DFT results

Task: estimate the r2SCAN+rVV10 result for the band of the O-C stretch of CH3 bonded to O (one mode per cell) at the reacting site before the step OMe* → O* + CH3* (earlier: OMe is adsorbed alone) on clean Ru(0001) surface (1.0 nm² per periodic cell) (remark: such values missed their lab check in r2SCAN+rVV10).
Answer: vibrational frequency in the harmonic approximation 1006 1/cm and harmonic wavenumber with deuterium substituted for hydrogen 990 1/cm

Q: What does r2SCAN give for the C_i-H_i complex in cubic diamond (carbon) (charge 0, Cs symmetry, local vibrational mode: the 2nd highest of 7, shared by the defect's C and H)?
A: The vibrational frequency in the harmonic approximation is 1882 1/cm, the ω_harm (defect H → D) is 1867 1/cm, the harmonic frequency with ¹³C substituted for ¹²C at the defect C atom is 1863 1/cm and the harmonic LVM frequency ω with ¹³C instead of ¹²C at one neighbour 1.31 Å from the defect C atom is 1854 1/cm.

Task: estimate the PBEsol result for the band of the O-H stretch of hydrogen-bonded OH bonded to Si (the lower in wavenumber of 2 such; one mode per cell) at the reacting site after the step Si-O-H* + HfCl4 → Si-O-HfCl3* + HCl (earlier: SiCl4 binds at O-H and loses Cl as HCl, then H2O replaces the grafted group's Cl with OH, releasing HCl (three times)) on (101) surface of α-cristobalite SiO2 with 4.9 Q³ silanols/nm² (1.6 nm² per periodic cell) (remark: such values missed their lab check in r2SCAN+rVV10; the product may have lower forms).
Answer: vibrational frequency in the harmonic approximation 3026 1/cm

Q: What does rev-vdW-DF2 give for the band of the Hf-Cl stretch of Cl bonded to Hf (the higher in wavenumber of 2 such; one mode per cell) at the reacting site after the step S-H* + HfCl4 → S-HfCl3* + HCl on Ge(100)-(2×1) surface made up of H–Ge–Ge–SH dimers with all SH groups on one side of the row (1.3 nm² per periodic cell) (remark: the product may have lower forms)?
A: The vibrational frequency in the harmonic approximation is 389 1/cm.

Q: What does HSE06 at r2SCAN's lattice give for Al on Ga's site next to interstitial Be in wurtzite GaN (space group P63mc) (charge +2, Cs symmetry, local vibrational mode: the 3rd highest of 10 found about its light atoms) (remark: further local modes may be missing)?
A: The vibrational frequency in the harmonic approximation is 785 1/cm.

Q: What does rev-vdW-DF2 give for the band of the Si-N stretch of NH2 bonded to Si (3 modes per cell) on β-Si3N4(10-10) with 4.5 NH2 and 4.5 NH per nm² (1.3 nm² cell) (remark: such values missed their lab check in r2SCAN+rVV10)?
A: The intensity-weighted harmonic frequency ΣI_iω_i/ΣI_i is 841 1/cm.

Task: estimate the HSE06 at r2SCAN's lattice result for the Si_Al-Si_Al complex in θ-aluminum oxide (space group C2/m, #12) (charge -2, Cs symmetry, local vibrational mode: the only one, mainly a stretch of O-Si) (remark: its lab check passed, but had no case like this; may lie within the host's longitudinal optical band).
Answer: vibrational frequency in the harmonic approximation 1009 1/cm

Task: estimate the r2SCAN+rVV10 result for a gain peak (mostly the antisymmetric deformation of CH3 bonded to N) in the infrared difference spectrum (after less before, reacting groups only, field normal to the surface, 20 cm-1 line width) of the step SiMe3(NMe2) → SiMe3* + NMe2* on clean Ag(111) surface (1.2 nm² per periodic cell) (remark: such values missed their lab check in r2SCAN+rVV10; the product may have lower forms).
Answer: vibrational frequency in the harmonic approximation 1481 1/cm

Q: What does HSE06 at r2SCAN's lattice give for the N_P-V_In complex in ZB indium(III) phosphide (charge -3, C3v symmetry, local vibrational mode: the highest of 2, 2-fold degenerate)?
A: The harmonic vibrational frequency (64-site supercell, single k-point) is 593 1/cm.

Task: estimate the PBEsol result for the band of the antisymmetric Si-Cl stretch of Cl bonded to Si (one mode per cell) at the reacting site after the step SiHCl3(g) → SiHCl2* + Cl* (at two neighbouring top atoms (bare Si and bare Si)) on otherwise H-passivated (111) surface of Si (1.2 nm² per periodic cell) (remark: the product may have lower forms).
Answer: vibrational frequency in the harmonic approximation 555 1/cm

Q: What does PBEsol give for the C_B-Mg_B complex in hexagonal boron nitride (at the measured lattice, charge +1, C1 symmetry, local vibrational mode: the only one, mainly a stretch of N-C) (remark: may lie within the host's longitudinal optical band)?
A: The vibrational frequency in the harmonic approximation is 1571 1/cm.

Task: estimate the r2SCAN+rVV10 result for a gain peak (mostly the C-O stretch of CO bonded to Mo; the higher in wavenumber of 2 such) in the infrared difference spectrum (after less before, reacting groups only, field normal to the surface, 20 cm-1 line width) of the step Mo(CO)6 → Mo(CO)5* + CO* on bare Al(111) (1.1 nm² cell) (remark: such values missed their lab check in r2SCAN+rVV10; the product may have lower forms).
Answer: vibrational frequency in the harmonic approximation 2104 1/cm